DFT results

Q: What does r2SCAN+rVV10 give for monoclinic C₁₀H₁₂N₂ in Cc?
A: The mean Bader charge (C) is 0.17 e, the mean Bader charge (H) is 0.07 e and the mean Bader charge (N) is -1.27 e.

Q: What does r²SCAN give for Ag3ZnIn in P-1?
A: The mean Bader charge (Ag) is -0.18 e, the mean Bader charge (Zn) is 0.23 e and the mean Bader charge (In) is 0.31 e.

Task: estimate the r²SCAN result for orthorhombic Al₈Rh₂Sr in Pbam.
Answer: mean Bader charge (Sr) 1.23 e, mean Bader charge (Rh) -4.67 e and mean Bader charge (Al) 1.01 e

Q: What does r²SCAN give for tetragonal Al₂Sc₂Zn in P4/mbm?
A: The mean Bader charge (Sc) is 1.39 e, the mean Bader charge (Zn) is -1.58 e and the mean Bader charge (Al) is -0.60 e.

Task: estimate the r²SCAN result for TaRhCu2 in I-4m2.
Answer: mean Bader charge (Ta) 1.34 e, mean Bader charge (Rh) -0.87 e and mean Bader charge (Cu) -0.24 e

Q: What does r²SCAN give for tetragonal AlNi₆Pd in P4/mmm?
A: The mean Bader charge (Ni) is -0.28 e, the mean Bader charge (Pd) is -0.37 e and the mean Bader charge (Al) is 2.05 e.

Task: estimate the r²SCAN result for tetragonal Ga₂ScTi₂ in P4/mbm.
Answer: mean Bader charge (Sc) 1.31 e, mean Bader charge (Ti) 0.90 e and mean Bader charge (Ga) -1.55 e

Q: What does r²SCAN give for tetragonal CrMn₃Pd₁₂ in P4/mmm?
A: The mean Bader charge (Cr) is 1.03 e, the mean Bader charge (Mn) is 0.98 e and the mean Bader charge (Pd) is -0.33 e.

Task: estimate the r²SCAN result for orthorhombic Al₃RhV₁₂ in Pmmm.
Answer: mean Bader charge (V) 0.26 e, mean Bader charge (Rh) -2.00 e and mean Bader charge (Al) -0.39 e

Task: estimate the r²SCAN result for Sb2O(SO4)(TeO3) in P-1.
Answer: mean Bader charge (Sb) 2.05 e, mean Bader charge (Te) 2.50 e, mean Bader charge (S) 4.05 e and mean Bader charge (O) -1.33 e

Q: What does r2SCAN+rVV10 give for TlYGeSe3 in P21/m?
A: The mean Bader charge (Tl) is 0.60 e, the mean Bader charge (Y) is 1.94 e, the mean Bader charge (Ge) is 0.58 e and the mean Bader charge (Se) is -1.04 e.

Q: What does r2SCAN+rVV10 give for KAlSb4 in Pnma?
A: The mean Bader charge (K) is 0.79 e, the mean Bader charge (Al) is 1.72 e and the mean Bader charge (Sb) is -0.63 e.

Task: estimate the r2SCAN+U result for cubic LaO₁₂Ti₄Zn₃ in Im-3.
Answer: mean Bader charge (La) 2.12 e, mean Bader charge (Zn) 1.37 e, mean Bader charge (Ti) 2.31 e and mean Bader charge (O) -1.29 e

Task: estimate the r2SCAN+U result for NiP2O7 in P-1.
Answer: mean Bader charge (Ni) 1.55 e, mean Bader charge (P) 3.89 e and mean Bader charge (O) -1.33 e

Q: What does r2SCAN+rVV10 give for rhombohedral PaPm₃Rb₃S₈ in R-3m?
A: The mean Bader charge (Rb) is 0.81 e, the mean Bader charge (Pm) is 1.96 e, the mean Bader charge (Pa) is 2.23 e and the mean Bader charge (S) is -1.32 e.

Q: What does r²SCAN give for hexagonal AlCuMg₃Y₃Zn in P-6?
A: The mean Bader charge (Y) is 1.47 e, the mean Bader charge (Mg) is 1.25 e, the mean Bader charge (Cu) is -3.07 e, the mean Bader charge (Zn) is -2.46 e and the mean Bader charge (Al) is -2.64 e.

Task: estimate the r²SCAN result for tetragonal CoMn₂NZn in P4/mmm.
Answer: mean Bader charge (Mn) 0.80 e, mean Bader charge (Co) 0.26 e, mean Bader charge (Zn) -0.30 e and mean Bader charge (N) -1.56 e

Task: estimate the r2SCAN+U result for rhombohedral Cd₂NaO₆Pu in R3.
Answer: mean Bader charge (Na) 0.89 e, mean Bader charge (Cd) 1.36 e, mean Bader charge (Pu) 2.73 e and mean Bader charge (O) -1.06 e

Q: What does r2SCAN+rVV10 give for orthorhombic Ba₃GaZn in Cmcm?
A: The mean Bader charge (Ba) is 0.89 e, the mean Bader charge (Zn) is -1.12 e and the mean Bader charge (Ga) is -1.54 e.

Task: estimate the r2SCAN+rVV10 result for monoclinic C₅H₉Br₃O₂ in P2₁/m.
Answer: mean Bader charge (C) 0.36 e, mean Bader charge (H) 0.05 e, mean Bader charge (O) -1.11 e and mean Bader charge (Br) -0.02 e

Task: estimate the r²SCAN result for hexagonal ordered Zr₀.₅Ti₀.₅Sb₀.₅P₀.₅ in P-6m2.
Answer: mean Bader charge (Zr) 1.58 e, mean Bader charge (Ti) 1.40 e, mean Bader charge (Sb) -1.16 e and mean Bader charge (P) -1.82 e

Q: What does r²SCAN give for orthorhombic CrNiPt₃ in Cmcm?
A: The mean Bader charge (Cr) is 1.15 e, the mean Bader charge (Ni) is 0.31 e and the mean Bader charge (Pt) is -0.49 e.

Task: estimate the r²SCAN result for Fr3AmF8 in I4/mmm.
Answer: mean Bader charge (Fr) 0.95 e, mean Bader charge (Am) 2.86 e and mean Bader charge (F) -0.72 e

Task: estimate the r2SCAN+U result for Na3Mn(BO3)(PO4) in P21/m.
Answer: mean Bader charge (Na) 0.89 e, mean Bader charge (Mn) 1.86 e, mean Bader charge (B) 2.39 e, mean Bader charge (P) 3.87 e and mean Bader charge (O) -1.54 e

Q: What does r²SCAN give for ZrPtSi3 in P2/m?
A: The mean Bader charge (Zr) is 1.62 e, the mean Bader charge (Pt) is -2.45 e and the mean Bader charge (Si) is 0.28 e.

Q: What does r²SCAN give for tetragonal F₇KTl₂Zn₂ in I4/mmm?
A: The mean Bader charge (K) is 0.90 e, the mean Bader charge (Tl) is 0.87 e, the mean Bader charge (Zn) is 1.51 e and the mean Bader charge (F) is -0.81 e.

Q: What does r²SCAN give for orthorhombic GaMg₆Ni₂ in Immm?
A: The mean Bader charge (Mg) is 1.41 e, the mean Bader charge (Ni) is -3.03 e and the mean Bader charge (Ga) is -2.38 e.

Task: estimate the r2SCAN+U result for RbU3O9 in Cmmm.
Answer: mean Bader charge (Rb) 0.93 e, mean Bader charge (U) 3.03 e and mean Bader charge (O) -1.11 e

Q: What does r²SCAN give for tetragonal Ni₂Sb in P4/nmm?
A: The mean Bader charge (Ni) is -0.11 e and the mean Bader charge (Sb) is 0.22 e.

Task: estimate the r²SCAN result for cubic AlNiPt₂ in Fm-3m.
Answer: mean Bader charge (Pt) -1.26 e, mean Bader charge (Ni) 0.32 e and mean Bader charge (Al) 2.20 e

Task: estimate the r²SCAN result for CaLa4Pt4 in I4/m.
Answer: mean Bader charge (Ca) 1.29 e, mean Bader charge (La) 1.44 e and mean Bader charge (Pt) -1.77 e

Q: What does r²SCAN give for cubic FeGaV₆ in Pm-3?
A: The mean Bader charge (V) is 0.42 e, the mean Bader charge (Fe) is -1.36 e and the mean Bader charge (Ga) is -1.19 e.